Simulation summary

Q: What does r2SCAN give for neutral V(In) in Cu₃InTe₄ (P-4m2, tetragonal) (In-rich)?
A: The formation energy is 1.9 eV.

Task: estimate the r2SCAN result for the (30-31) Mg₅Sr surface (P6/mmm, hexagonal).
Answer: WF 3.3 eV

Task: estimate the r2SCAN+rVV10 result for Ca2TiN2 (P-3m1).
Answer: net spin moment 0.0 μ_B/atom

Task: estimate the r2SCAN+U result for a neutral O vacancy in YBiFe6(BO3)8 (P2).
Answer: total magnetic moment difference (cell with one vacancy minus perfect cell) 2 μ_B